Calculated properties

Compound	Space group	Case	Method	Remark	Result	measured
HfTa2V3N6	P-6m2	-	DFT-r2SCAN	doubtful	c-axis resistivity due to electron-phonon scattering at 300 K 85.07 μΩ·cm	-
MgYAu2Zn2	P-3m1	-	DFT-PBEsol	doubtful	c-axis resistivity due to electron-phonon scattering at 300 K 30.13 μΩ·cm	-
As2 Cu1 Ni1 Sr2	P-6m2, No. 187	-	DFT-r2SCAN	doubtful	c-axis resistivity due to electron-phonon scattering at 300 K 1299 μΩ·cm	-
Cu1 La2 O2	I4/mmm, No. 139	in the unit cell of La2ZnO2	DFT-r2SCAN	-	c-axis resistivity due to electron-phonon scattering at 300 K 2908 μΩ·cm; electron-phonon coupling constant λ 0.579	-
N2 S1 Sb1 Zr4	P-6m2, No. 187	-	DFT-PBEsol	doubtful	c-axis resistivity due to electron-phonon scattering at 300 K 39.75 μΩ·cm	-
Ge1 Lu2 Ni2 Si1	P-6m2, No. 187	in the unit cell of La2Ni2GeSi	DFT-PBEsol	doubtful	c-axis resistivity due to electron-phonon scattering at 300 K 129.5 μΩ·cm	-
P1 Si1 Ta2	P4mm, No. 99	-	DFT-PBEsol	doubtful: two programs disagree under PBEsol	c-axis resistivity due to electron-phonon scattering at 300 K 52.62 μΩ·cm	-
As1 Pd1 Sr1	P6_3/mmc, No. 194	-	DFT-PBEsol	doubtful	c-axis resistivity due to electron-phonon scattering at 300 K 440.1 μΩ·cm; electron-phonon coupling constant λ 0.645	-
TaW2ReP4	P-6m2	-	DFT-PBEsol	doubtful	c-axis resistivity due to electron-phonon scattering at 300 K 38.09 μΩ·cm	-
T′-lanthanum cuprate	I4/mmm, No. 139	(001) in-plane biaxial strain of -2%	DFT-r2SCAN	doubtful	c-axis resistivity due to electron-phonon scattering at 300 K 40850 μΩ·cm	-
Ba2CuZnGe2	P-6m2	-	DFT-PBEsol	doubtful	c-axis resistivity due to electron-phonon scattering at 300 K 1023 μΩ·cm; mean free path of electrons at 300 K 7.038 nm	-
Al7 Au1 Ba2	P-4m2, No. 115	-	DFT-r2SCAN	-	c-axis resistivity due to electron-phonon scattering at 300 K 124.6 μΩ·cm; electron-phonon coupling constant λ 0.642; mean free path of electrons at 300 K 4.129 nm	-
AlB2-type zirconium diboride	-	-	DFT-r2SCAN	doubtful: two programs disagree under PBEsol	c-axis resistivity due to electron-phonon scattering at 300 K 5.921 μΩ·cm	resistivity = 9 μΩ cm
AlB2-type hafnium diboride	P6/mmm, No. 191	-	DFT-r2SCAN	doubtful: two programs disagree under PBEsol	c-axis resistivity due to electron-phonon scattering at 300 K 5.696 μΩ·cm	resistivity = 10 μΩ cm
Au1 Cu2 Pd5	I4/mmm, No. 139	-	DFT-r2SCAN	-	c-axis resistivity due to electron-phonon scattering at 300 K 7.446 μΩ·cm	-
Ag1 Rh2 Ru3	P3m1, No. 156	-	DFT-PBEsol	doubtful	c-axis resistivity due to electron-phonon scattering at 300 K 28.40 μΩ·cm	-
B4 Ca1 Zr1	P6/mmm, No. 191	-	DFT-PBEsol	doubtful: two programs disagree under PBEsol	c-axis resistivity due to electron-phonon scattering at 300 K 20.31 μΩ·cm	-
Ag1 Ba2 O4	I4/mmm, No. 139	-	DFT-PBEsol	doubtful	c-axis resistivity due to electron-phonon scattering at 300 K 2361 μΩ·cm	-
Al7 Cu2	P-31m, No. 162	in the unit cell of Ag2Al7	DFT-PBEsol	-	c-axis resistivity due to electron-phonon scattering at 300 K 9.415 μΩ·cm; mean free path of electrons at 300 K 9.117 nm	-
C2 Si2 V3 W1	P3m1, No. 156	-	DFT-PBEsol	doubtful	c-axis resistivity due to electron-phonon scattering at 300 K 57.75 μΩ·cm	-
In1 S2 Ta1	P-6m2, No. 187	+2.4% strain applied along the [0001] axis	DFT-r2SCAN	-	c-axis resistivity due to electron-phonon scattering at 300 K 64.74 μΩ·cm; mean free path of electrons at 300 K 5.529 nm	-